DFT results

Calculations on Ca2CuGe2 (calcium copper germanide) (C2/m) with r²SCAN yield a r2SCAN electron-phonon resistivity at 300 K in the lowest-resistivity direction of 20.18 micro-ohm cm, a maximum-to-minimum directional resistivity ratio from the r²SCAN functional of 2.70, an electrical resistivity due to phonon scattering at 77 K, calculated with Ziman's formula and the r2SCAN functional of 4.95 micro-ohm cm, a r2SCAN relative temperature coefficient of the electron-phonon resistivity, d(ln ρ)/dT, at 300 K of 0.359 % per K, an electron transport lifetime τtr at 300 K (Drude model, r2SCAN) of 14.6 fs and a plasma energy ħω_p (r2SCAN) of 3.31 eV.
With r²SCAN, we obtain for LaMo2Si2C (P4/mmm) a r2SCAN electron-phonon resistivity at 300 K in the lowest-resistivity direction of 48.98 micro-ohm cm, a maximum-to-minimum directional resistivity ratio from the r²SCAN functional of 1.10, an electrical resistivity due to phonon scattering at 77 K, calculated with Ziman's formula and the r2SCAN functional of 6.62 micro-ohm cm, a r2SCAN relative temperature coefficient of the electron-phonon resistivity, d(ln ρ)/dT, at 300 K of 0.397 % per K, an electron transport lifetime τtr at 300 K (Drude model, r2SCAN) of 6.9 fs and a plasma energy ħω_p (r2SCAN) of 3.75 eV.